DFT results

Q: What does HSE06 + SOC give for holes in SnB2O3F2 (P31m)?
A: The Seebeck coefficient at room temperature and a carrier concentration of 1e+18 cm⁻³ is 633 uV/K, the Seebeck coefficient at room temperature and a carrier concentration of 1e+19 cm⁻³ is 436 uV/K, the Seebeck coefficient at room temperature and a carrier concentration of 1e+20 cm⁻³ is 246 uV/K and the Seebeck coefficient at room temperature and a carrier concentration of 1e+21 cm⁻³ is 102 uV/K.

Task: estimate the r²SCAN + SOC result for holes in Ag2In2TeS3 (C2) (remark: The undoped crystal's own electrons and holes change the coefficient by 10 μV/K or more up to 10¹⁹ per cm³ at 900 K, and the second set's often at heavier doping and lower temperature too. Those values hang on the gap, and on giving electrons and holes the same relaxation time. r2SCAN usually makes a gap too narrow. HSE06 gives these bands a gap of 1.29 eV).
Answer: Seebeck coefficient at room temperature and a carrier concentration of 1e+18 cm⁻³ 467 uV/K, Seebeck coefficient at room temperature and a carrier concentration of 1e+19 cm⁻³ 279 uV/K, Seebeck coefficient at room temperature and a carrier concentration of 1e+20 cm⁻³ 143 uV/K and Seebeck coefficient at room temperature and a carrier concentration of 1e+21 cm⁻³ 77 uV/K

Task: estimate the r²SCAN + SOC result for holes in SnTa2O6 (C2/m).
Answer: Seebeck coefficient at room temperature and a carrier concentration of 1e+18 cm⁻³ 661 uV/K, Seebeck coefficient at room temperature and a carrier concentration of 1e+19 cm⁻³ 463 uV/K, Seebeck coefficient at room temperature and a carrier concentration of 1e+20 cm⁻³ 269 uV/K and Seebeck coefficient at room temperature and a carrier concentration of 1e+21 cm⁻³ 101 uV/K

Q: What does HSE06 + SOC give for n-type carriers in sodium trithiophosphate (Na3POS3) (Cmc21)?
A: The Seebeck coefficient at room temperature and a carrier concentration of 1e+18 cm⁻³ is -430 uV/K, the Seebeck coefficient at room temperature and a carrier concentration of 1e+19 cm⁻³ is -238 uV/K, the Seebeck coefficient at room temperature and a carrier concentration of 1e+20 cm⁻³ is -87 uV/K and the Seebeck coefficient at room temperature and a carrier concentration of 1e+21 cm⁻³ is -42 uV/K.